Simulation summary

Within GGA-PBEsol, Ta2O5 (tantalum(V) oxide) in #59 (+0.75% uniaxial strain along [001]) is found to have a mean electron effective mass of 0.45 electron masses.

Al1 La1 O6 Sn1 Ti1 in #216 was studied in SCAN, where its mean electron effective mass equals 1.51 electron masses.

Within r²SCAN, O5 Ta1 V1 in #63 (remark: doubtful) is found to have a mean electron effective mass of 0.59 electron masses.

ScIn2Ga3N6 in P31m was studied in DFT-LDA, where its mean electron effective mass equals 0.19 electron masses.

Within r²SCAN, MnTiO3 in R3c (remark: doubtful) is found to have a mean electron effective mass of 2.59 electron masses.

PbFCl in P63/mmc (+1% uniaxial strain along [0001]) was studied in GGA-PBEsol (remark: doubtful), where its mean electron effective mass equals 0.58 electron masses.

Within revPBE, HfP2S6 in Fdd2 is found to have a mean electron effective mass of 1.65 electron masses.

Al3 Ga1 O6 in #8 was studied in GGA-PBEsol, where its mean electron effective mass equals 0.35 electron masses.

h-boron nitride in #194 (+0.8% uniaxial strain along [11-20]) was studied in GGA-PBEsol, where its mean electron effective mass equals 0.52 electron masses.

Ba3 Hf2 O9 Zr1 in #123 (+3% uniaxial strain along [001]) was studied in revPBE, where its mean electron effective mass equals 0.49 electron masses.

Within PBE+D3(BJ), Mo2 S6 W1 in #156 (-1% uniaxial strain along [11-20]) (remark: doubtful) is found to have a mean electron effective mass of 0.59 electron masses.

Within GGA-PBEsol, cubic CsPbBr3 in Pm-3m is found to have a mean electron effective mass of 0.19 electron masses.